Simulation summary

Formula & System & Theory & Remark & Energy of the initial state relative to the neutral dangling bond alone, H2 in the gas and a hole at the valence edge of Si0.5Ge0.5 [eV] & Energy of the transition state relative to the neutral dangling bond alone, H2 in the gas and a hole at the valence edge of Si0.5Ge0.5 [eV] & Energy of the final state relative to the neutral dangling bond alone, H2 in the gas and a hole at the valence edge of Si0.5Ge0.5 [eV] \\
\hline
near-interface Ge dangling-bond defect backed by one Ge and two Si at SiO2 on relaxed Si0.5Ge0.5(001) & 0.5 Å into the Si0.5Ge0.5 from interface 2, total charge +1, reaction: Ge-H + H on an anion → bare Ge + H2 & HISS & one path at one site in one model; the same calculation in HSE06 missed its lab check & -0.16 & 0.36 & 0.17 \\